Simulation summary

ordered AlP0.5As0.5 (space group C2) | MS2 (remark: doubtful: it includes the strain energy of another functional's geometry) | formation energy per atom: -0.7 eV per atom
intermetallic TbMn2GaAl2 (space group Cmcm) | PBE | formation energy per atom: -0.2 eV per atom
Pb3SnTi2O9 (lead tin titanium oxide) (space group Cmmm) | PBEsol | formation energy per atom: -2.1 eV per atom
GeCO4 (space group P4/nbm) | LDA (remark: doubtful: it includes the strain energy of another functional's geometry) | formation energy per atom: -1.0 eV per atom
EuGa2As2 (space group P2/m) | PBE+U | formation energy per atom: -0.6 eV per atom
ordered HfS1.5Se0.5, 2D slab | PET-MAD-S 1.6 (machine-learned potential) | formation energy per atom: -1.7 eV per atom
Zr5C2N3 (space group C2/m) | PBE | formation energy per atom: -1.5 eV per atom
TiMoSeTe3 (space group P3m1) | rev-vdW-DF2 | formation energy per atom: -0.5 eV per atom
AgFeF4 (silver iron fluoride) (space group P21/c) | PBE+U | formation energy per atom: -2.2 eV per atom
Sn2C5Si (space group R3m) | PW91 | formation energy per atom: 1.1 eV per atom
SnPb3SSe2Te (space group Fmm2) | PET-OMat-S (machine-learned potential) | formation energy per atom: -0.5 eV per atom
RuCoIr2Si8 (ruthenium cobalt iridium silicide) (space group P2/m) | PBE | formation energy per atom: -0.4 eV per atom